Within PET-MAD corrected by r2SCAN, by classical dynamics at 300 K, Nb4AlSb2 (I4/mcm) (temperature: 1600) is found to have a linear CTE at 300 K (MD, DFT-corrected potential) of 8.0 10⁻⁶/K.

orthorhombic NiGe (Pnma) (temperature: 1100) was studied in PET-MAD corrected by r2SCAN, by classical dynamics at 300 K, where its linear CTE at 300 K (MD, DFT-corrected potential) equals 14.0 10⁻⁶/K.

Within PET-MAD corrected by r2SCAN, by classical dynamics at 300 K, Sc2NbAlC2 (P6_3/mmc) (temperature: 1600) is found to have a linear CTE at 300 K (MD, DFT-corrected potential) of 9.2 10⁻⁶/K.

Within PET-MAD corrected by r2SCAN, by classical dynamics at 300 K, NaTaN2 (R3) (temperature: 1200) is found to have a linear CTE at 300 K (MD, DFT-corrected potential) of 11.7 10⁻⁶/K.

Within PET-MAD corrected by r2SCAN, by classical dynamics at 300 K, Zr16N17 (P-3m1) (temperature: 1600) is found to have a linear CTE at 300 K (MD, DFT-corrected potential) of 8.3 10⁻⁶/K.